formula; system; theory; remark; E_vac − E_VBM [eV]
MoO₃; sheet; GGA-PBEsol; -; 8.47
GeSb₂Te₄; sheet, -0.75% equibiaxial in-plane strain; HSE06@PBE; doubtful; 4.51
Mg₂CaBr₆; sheet; PBEsol+D3; -; 7.54
V₂O₅; sheet, +1.5% equibiaxial in-plane strain; PBEsol+U; -; 8.68
ZrHfS₂Se₂; sheet, +2% equibiaxial in-plane strain; GGA-PBE; doubtful; 6.03
WMoTe4; sheet; HSE; -; 5.11
W₂S₃Se; sheet; rSCAN; doubtful; 6.02
CdSnSe₂; sheet, uniaxial strain εxx = +1.5%, x ∥ shortest lattice vector; GGA-PBE; doubtful; 5.49